Simulation summary

Calculations on interstitial O in the Cu(111) subsurface (2.0 O atoms/nm², most stable site up to 2.15 Å deep) with rev-vdW-DF2 yield a largest displacement of a host atom of 0.28 Å and a strain energy of the host lattice of 0.86 eV.
Calculations on the transition state for diffusion of O into the Ru/Si-terminated CsCl-type RuSi(110) surface (1.4 O atoms/nm², between its most stable site on the surface and that up to 2.15 Å deep) with rev-vdW-DF2 yield a largest displacement of a host atom of 1.03 Å and a strain energy of the host lattice of 2.29 eV.
With rev-vdW-DF2, we obtain for interstitial C in the subsurface of Al/Co-terminated CoAl(110) (1.5 C atoms/nm², most stable site up to 2.15 Å deep) a largest displacement of a host atom of 0.87 Å and a strain energy of the host lattice of 1.24 eV.
With rev-vdW-DF2, we obtain for the transition state for C penetration into the Ru(10-10) surface (1.4 C atoms/nm², between its most stable site on the surface and that up to 2.15 Å deep) a largest displacement of a host atom of 0.83 Å and a strain energy of the host lattice of 1.70 eV.